| formula | symmetry | system | functional | volume [Å³ per atom] |
|---|---|---|---|---|
| SrZrP2O8 | P-3m1 | - | MACE-MPA-0+D3(BJ) (machine-learned potential) | 14.4 |
| MgAg2MnO4 | P2/m | -1.5% biaxial strain in the (001) plane | DFT (PBEsol) | 11.4 |